DFT results

At the PBE+D3(BJ) level, InB3N3Sb (Pmm2) (at 4 GPa) shows a longest In–neighbour distance in the first coordination sphere of 2.238 Å and a relative volume change of -16.49 %.